First-principles data

Task: estimate the r²SCAN+rVV10 result for Cu2CdO2 (P-4c2).
Answer: calculated bandgap energy 0.05 eV

Task: estimate the r²SCAN+U result for SrCaCrTiO6 (No. 15).
Answer: bulk modulus B 190 GPa

Q: What does DFT-r2SCAN give for full-Heusler Fe2TiSi?
A: The V/N is 11.2 Å^3/atom.

Task: estimate the DFT-r2SCAN result for Ti2Fe3Al(0001) surface (No. 194).
Answer: surface energy 2.42 J m⁻²

Task: estimate the r²SCAN+U+rVV10 result for MnBr2 (P-3).
Answer: V/N 26.5 Å^3/atom

Task: estimate the DFT-r2SCAN result for ScRuSn2 (No. 62).
Answer: V/N 20.8 Å^3/atom

Q: What does DFT-r2SCAN give for Ga (gallium) (No. 63) (no spin)?
A: The ρ is 6.39 g/cm³, the cohesive energy per atom is 2.76 eV per atom and the electronic DOS g(E_F) is 0.307 per eV per atom.
In experiments on Ga (Cmce), the cohesive energy is 2.82 eV per atom (sublimation energy). In experiments on Ga (orthorhombic, Cmce), the density is 5.904 g/cm³ (302.8 K, solid).

Task: estimate the DFT-PBEsol result for Nb2Mn3Sn (P63/mmc).
Answer: ρ 8.95 g/cm³, energy above the lowest-energy combination of other phases 113 meV per atom and electronic DOS g(E_F) 1.01 per eV per atom